Calculated properties

With rev-vdW-DF2, we obtain for subsurface interstitial H under the Ru(10-11) surface (1.5 H atoms/nm², most stable site up to 2.15 Å deep) (remark: this method missed its lab check on pure metals) an absorption energy per H atom with respect to H2 gas (negative when exothermic) of 0.47 eV and an energy relative to adsorbed H of 1.09 eV.
With RPBE on rescaled rev-vdW-DF2 geometries, we obtain for Si-terminated C49-TiSi2(021) slab with C in a subsurface interstitial position (axes a < c < b, 1.2 C atoms/nm², most stable site up to 2.37 Å deep) (remark: the same calculation in rev-vdW-DF2 missed its lab check on pure metals; the real surface would probably be partly covered by its own adatoms) a C absorption energy relative to CH4(g) − 2 H2(g) (negative if exothermic) of 2.53 eV and an energy relative to adsorbed C of 0.88 eV.